{"compound": "sample 2 of the contact of amorphous Ti0.50(Si,Ge)0.50 on Si0.5Ge0.5 with Ge replaced by As at plane 4, site 3 (1 Ge and 3 Si neighbours)", "method": "a tunnelling model on HSE06+SOC", "log base 10 of the area-specific contact resistance in Ω cm²": -9.40}
{"compound": "(110) twist boundary (Σ = 3) of copper with C occupying the spacious Cu site", "method": "PET-MAD (a learned potential)", "per-defect segregation energy [eV]": -0.28, "grain boundary energy [J/m^2]": 0.6, "volume expansion per unit boundary area [Å]": 0.462}
{"compound": "Ga substituting for Si in atomic layer 1 of the interface between amorphous Ti0.50Si0.50 and Si (site 3, coordinated by 4 Ti and 2 Si, sample 6)", "method": "r2SCAN", "dopant-induced volume change [Å^3]": 4.47, "residual energy E_res after removing the dopant [eV]": 0.00050, "magnitude of the residual volume change after removing the dopant [Å^3]": 0.18}
{"compound": "B-doped a-Ti0.33Si0.67/Si contact (sample 1, dopant on Si site 12 in the film, coordination 4 Ti + 4 Si)", "method": "r²SCAN (our DFT code, on VASP's structure)", "segregation energy with respect to a bulk site [eV]": -0.71, "electron SBH shift [eV]": 0.024}
{"compound": "Mo Σ5(210) STGB", "method": "r²SCAN (VASP, on a learned potential's structure, cutoff ev: 450, grain ang: 15, mesh ang: 45, relaxed ang: 10, semicore: True)", "grain boundary energy [J/m^2]": 2.219}
{"compound": "second structural variant of the Σ19(331) boundary in copper with oxygen segregated to interstitial position 2", "method": "r²SCAN (CP2K, on a learned potential's structure, mesh ang: 28, transmission mesh ang: 130)", "specific resistance AR [fΩ m²]": 0.692}
{"compound": "insertion of B(OH) into the H3C–SiH3 bond", "method": "CCSD(T) (Psi4, basis: cc-pV(T+d)Z)", "singlet-triplet energy gap ΔE_ST of the attacker [kJ mol⁻¹]": 294.69}
{"compound": "Se jump for entry 45 (2.42 Å Si–Si bond, 139° Si–O–Si bridge) of the model C Si(111)–SiO2 interface, following the Ge–Si²⁺–O route with Ge in place of Si⁰", "method": "HSE06 (VASP, on relaxed structures, arrangements: 3, spin orbit: False, test path: True)", "migration barrier height ΔE_m [eV]": 3.34}
{"compound": "sample 3 of the Si0.5Ge0.5/amorphous Ti0.62(Si,Ge)0.38 junction with Ga in place of Si at site 1 of plane 3 (coordination shell: 4 Si)", "method": "HSE06+SOC", "segregation energy with respect to a bulk site [eV]": -0.19, "electron SBH shift [eV]": 0.326}
{"compound": "CF2 release from F(H3SiO)2Si-CF3", "method": "CCSD(T) at the basis limit", "energy of reaction [eV]": 0.495}
{"compound": "P substituting for Si in atomic layer 1 of the interface between amorphous Ni0.50Si0.50 and Si (site 4, coordinated by 1 Ni and 4 Si, sample 3)", "method": "HSE06+SOC", "segregation energy with respect to a bulk site [eV]": -0.87, "electron SBH shift [eV]": -0.402}
{"compound": "oxygen adsorbed on a single atomic layer of silver on ruthenium (0001) subjected to +3.3% strain", "method": "the mean of r²SCAN and BEEF-vdW", "E_ad of O at 1/4 ML coverage [eV]": -0.25, "energy change ΔE for reversing the order of the top two layers beneath an oxygen adlayer [eV/atom]": -0.12}
{"compound": "oxygen on Rh_ML/Ir(111) exposed to 720 L O2 at 600 K", "method": "r²SCAN (VASP, hop ceiling: 3)", "incremental adsorption energy per atom for the last O atoms [eV]": -1.19, "mean E_ad of atomic oxygen [eV]": -1.80}
{"compound": "Σ17(223) iridium grain boundary with hydrogen in interstice 2, carbon in interstice 3, nitrogen replacing the large-volume host atom and phosphorus replacing the small-volume one", "method": "LDA (VASP, on a learned potential's structure, mesh ang: 21, spin orbit: True)", "per-defect segregation energy [eV]": -0.98}
{"compound": "C-doped a-Ti0.50(Si,Ge)0.50/Si0.5Ge0.5 interface (sample 17, dopant on Si site 1 in layer 1, coordination 1 Ti + 1 Ge + 3 Si)", "method": "r2SCAN", "dopant-induced volume change [Å^3]": -16.4, "residual energy E_res after removing the dopant [eV]": 0.00046, "magnitude of the residual volume change after removing the dopant [Å^3]": 0.35}
{"compound": "O–Ir_Si–O hop of Si at Si(110)/SiO2 (model D, site 29, Ir at the Si⁴⁺ position, θ(Si–O–Si) = 158°, 144°)", "method": "HSE06 (CP2K, on relaxed structures, force limit: 0.03, spin orbit: False)", "total-energy change for the migration step [eV]": -0.950}
{"compound": "sample 1 of the contact of amorphous Ti0.50Ge0.50 on germanium with Ge replaced by B at plane 2, site 2 (4 Ge neighbours)", "method": "HSE06 (our DFT code, unrelaxed, k points: 2)", "segregation energy with respect to a bulk site [eV]": -0.02, "electron SBH shift [eV]": 0.356}
{"compound": "C-doped Ru (20-23) GB (interstitial site 1)", "method": "r2SCAN", "volume expansion per unit boundary area [Å]": 0.363, "specific resistance AR [fΩ m²]": 0.676}
{"compound": "oxygen adsorbed on a single atomic layer of cobalt on nickel (111) subjected to -3.5% strain", "method": "the mean of r²SCAN and BEEF-vdW", "E_ad of O at 1/4 ML coverage [eV]": -2.39, "work function change at 1/4 ML [eV]": 0.77, "energy change ΔE for reversing the order of the top two layers beneath an oxygen adlayer [eV/atom]": 0.094}
{"compound": "Σ3 (110) twist boundary in copper with carbon replacing the host atom at the open site and sulfur replacing the one at the tight site", "method": "r²SCAN (VASP, on a learned potential's structure, cutoff ev: 450, mesh ang: 32)", "per-defect segregation energy [eV]": -0.62}
{"compound": "As-doped a-Ti0.50Si0.50/Si contact (sample 1, dopant on Si site 8 in the film, coordination 7 Ti + 1 Si)", "method": "r²SCAN (our DFT code, on VASP's structure)", "segregation energy with respect to a bulk site [eV]": -1.15, "electron SBH shift [eV]": 0.006}
{"compound": "B hopping along Si⁰-Si¹⁺-O at a Si(110)/SiO2 interface, model E (entry 47: Si-Si 2.34 Å, Si-O-Si 145°) with charge +1", "method": "HSE06", "ΔE_f referenced to the atom in the Si crystal and the host at the same charge q [eV]": 1.98, "total-energy change for the migration step [eV]": -2.20, "migration barrier height ΔE_m [eV]": 0.22}
{"compound": "a Σ11(113) grain boundary in Cu with S for its tight atom", "method": "PET-MAD (a learned potential)", "per-defect segregation energy [eV]": 0.15, "volume expansion per unit boundary area [Å]": 1.61}
{"compound": "(10-14) GB in Ru with interstitial O at site 1 and with C and S substituting for Ru at the expanded and compressed sites, respectively", "method": "r²SCAN (CP2K, on a learned potential's structure, mesh ang: 28, transmission mesh ang: 130)", "specific resistance AR [fΩ m²]": 0.934}